Task: estimate the r2SCAN+rVV10 result for the reaction Si3H8(g) → SiH(SiH3)2* + H* (dissociative adsorption) at the two atoms of the upper terrace's last dimer (bare Si and bare Si) on otherwise H-saturated Si(001)(2×1) containing rebonded SB steps (surface cell area 4.73 nm²).
Answer: interatomic distance of the newly created Si-Si bond in the reaction product 2.36 Å and bond distance of the new H-Si bond in the product state 1.49 Å